First-principles data

A neutral vacant Ag site (Vac_Ag) in Ag2Sn3Se8 [#12] (26 atoms per supercell, pure elements as reference) was studied in r²SCAN (remark: doubtful: it includes the strain energy of another functional's geometry), where its ΔE_f equals 1.01 eV.
Neutral Te on the Ga site (Te_Ga) in silver gallium telluride [#160] (28 atoms per supercell, pure elements as reference) was studied in HSE06 (remark: doubtful: it includes the strain energy of another functional's geometry), where its ΔE_f equals 1.29 eV.
Within SevenNet-0 (machine-learned potential), a neutral interstitial N atom (N_i) in Ir3InAl2 [#123] (24 atoms per supercell, pure elements as reference) is found to have a ΔE_f of 2.63 eV.
A neutral Mg vacancy (10-fold site) in Mg3La4Co2 [P2/m] (36-atom cell, from the pure elements) was studied in AM05 (remark: doubtful: it includes the strain energy of another functional's geometry), where its ΔE_f equals 1.42 eV.
A neutral Mo-on-Ti antisite in TiMoCo6 [Pmm2] (32-atom cell, from the pure elements) was studied in r²SCAN (remark: doubtful), where its ΔE_f equals 1.24 eV.
A neutral vacant Sn site (Vac_Sn) (next to 2 Si and 2 Sn) in Si4GeSn3 [#35] (32 atoms per supercell, pure elements as reference) was studied in GGA-PBEsol, where its ΔE_f equals 1.80 eV.
A neutral vacant Sn site (Vac_Sn) (site 1 of 4) in a sheet of MgSn4ZnO6 (36 atoms per supercell, pure elements as reference) was studied in vdW-DF2 (remark: doubtful: it includes the strain energy of another functional's geometry), where its ΔE_f equals 3.77 eV.
A neutral S-on-As antisite in Mo2AsS2 [P-1] (30-atom cell, from the pure elements) was studied in BEEF-vdW (remark: doubtful: it includes the strain energy of another functional's geometry), where its ΔE_f equals -0.66 eV.
A neutral interstitial O atom (O_i) in Ga7AlAs2Sb6 [#8] (32 atoms per supercell, pure elements as reference) was studied in r2SCAN+D4, where its ΔE_f equals -2.04 eV.
A neutral vacant Pd site (Vac_Pd) in Sc2PdAu [#123] (32 atoms per supercell, pure elements as reference) was studied in SOGGA11 (remark: doubtful: it includes the strain energy of another functional's geometry), where its ΔE_f equals 1.71 eV.
Within HSE06, a neutral vacant Br site (Vac_Br) in a sheet of zinc bromide (36-atom supercell, Zn-rich conditions) (remark: doubtful: it includes the strain energy of another functional's geometry) is found to have a ΔE_f of 2.68 eV.
A neutral vacant Pb site (Vac_Pb) (next to 5 S) in Pb6S4SeTe [#8] (36 atoms per supercell, pure elements as reference) was studied in PET-OMat-S (machine-learned potential) (remark: doubtful: it includes the strain energy of another functional's geometry), where its ΔE_f equals 1.94 eV.
Within r²SCAN, a neutral interstitial H atom (H_i) in La2CoNiN [#123] (30 atoms per supercell, pure elements as reference) (remark: doubtful: the cells may differ in a second way, such as a distortion that only some of them made, so their differences needn't come from the stated change) is found to have a ΔE_f of -0.55 eV.
Within r²SCAN, a neutral In-on-Nb antisite (site 5 of 5) in Nb12InSb3 [Pmmm] (32-atom cell, from the pure elements) is found to have a ΔE_f of 1.02 eV.
A neutral Sc vacancy (13-fold site) in Sc3Ru2Au [P4/mmm] (24-atom cell, from the pure elements) was studied in r2SCAN+SOC (remark: doubtful), where its ΔE_f equals 3.85 eV.
Within GGA-PBEsol, neutral Ni on the Ge site (Ni_Ge) (10-fold site) in Ni7Ge4 [#187] (33-atom supercell, Ni-rich conditions) is found to have a ΔE_f of -0.59 eV.
Within r²SCAN, a neutral interstitial F atom (F_i) in In5AlN3P3 [#156] (36 atoms per supercell, pure elements as reference) is found to have a ΔE_f of -2.04 eV.
A neutral vacant P site (Vac_P) (site 1 of 2) in In3Ga3P2Sb4 [#8] (36 atoms per supercell, pure elements as reference) was studied in HSE06 (remark: doubtful: it includes the strain energy of another functional's geometry), where its ΔE_f equals 2.09 eV.
Within r²SCAN, neutral Sn on the Sc site (Sn_Sc) (site 2 of 2) in Sc2ZnSnN4 [#6] (32 atoms per supercell, pure elements as reference) is found to have a ΔE_f of 4.76 eV.
Within r2SCAN+SOC, a neutral vacant Cu site (Vac_Cu) in Cu2ZnSiSSe3 [#1] (40 atoms per supercell, pure elements as reference) (remark: doubtful: it includes the strain energy of another functional's geometry) is found to have a ΔE_f of 0.34 eV.
A neutral In vacancy (site 1 of 5) in In5Ga3Se4S4 [P3m1] (48-atom cell, from the pure elements) was studied in LDA (remark: doubtful: it includes the strain energy of another functional's geometry), where its ΔE_f equals 2.50 eV.
Within r²SCAN, a neutral vacant Rh site (Vac_Rh) in NbRhCo2 [#123] (32 atoms per supercell, pure elements as reference) is found to have a ΔE_f of 2.87 eV.
A neutral vacant Te site (Vac_Te) (site 1 of 3) in HgAl2SeTe3 [#1] (35 atoms per supercell, pure elements as reference) was studied in HSE06, where its ΔE_f equals 2.16 eV.
Neutral interstitial N (N_i) in Ti3InN [#65] (30 atoms per supercell, pure elements as reference) was studied in r2SCAN+SOC (remark: doubtful: it includes the strain energy of another functional's geometry), where its ΔE_f equals -1.42 eV.
Neutral Br on the Cl site (Br_Cl) in a sheet of Bi2O2ClBr (-2% equibiaxial in-plane strain on a 24-atom cell, with the pure elements as reservoirs) was studied in WC (remark: doubtful: it includes the strain energy of another functional's geometry), where its ΔE_f equals 0.24 eV.
Within GGA-PBEsol, neutral Zn on the La site (Zn_La) in Mg8LaZn4 [#139] (52 atoms per supercell, pure elements as reference) (remark: doubtful) is found to have a ΔE_f of 2.56 eV.
A neutral vacant Ir site (Vac_Ir) (next to 7 Hf and 4 Ir) in Hf6Ir5Rh [#2] (24 atoms per supercell, pure elements as reference) was studied in AM05 (remark: doubtful: it includes the strain energy of another functional's geometry), where its ΔE_f equals 2.58 eV.
Within BEEF-vdW, a neutral vacant Hf site (Vac_Hf) in HfRh2Zn [#123] (32 atoms per supercell, pure elements as reference) (remark: doubtful: it includes the strain energy of another functional's geometry) is found to have a ΔE_f of 3.23 eV.
Neutral Se on the Pt site (Se_Pt) (site 2 of 2) in TiPt3Se8 [#164] (36 atoms per supercell, pure elements as reference) was studied in optB88-vdW (remark: doubtful: it includes the strain energy of another functional's geometry), where its ΔE_f equals 1.51 eV.
Within r²SCAN, neutral interstitial In (In_i) in InGa3As2Sb2 [#25] (32 atoms per supercell, pure elements as reference) is found to have a ΔE_f of 2.74 eV.
Within GGA-PBEsol, a neutral P vacancy (site 1 of 2) in In5N3P2 [R3m] (30-atom cell, from the pure elements) (remark: doubtful: it relaxed to a cell whose proportions differ from the given one's by over 8%) is found to have a ΔE_f of 0.42 eV.
A neutral interstitial H atom (H_i) in Cu6InO8Cl [#225] (32 atoms per supercell, pure elements as reference) was studied in GGA-PBEsol, where its ΔE_f equals -0.39 eV.